Calculated properties

r2SCAN on PBEsol geometries predicts that a random distribution of Pd on the Rh sublattice of cubic Rh (Fm-3m) (5.8 defects per 100 lattice sites) has an approximate Rh share of the projected DOS at the Fermi level of 95 % and an approximate Pd share of the projected DOS at the Fermi level of 5 %.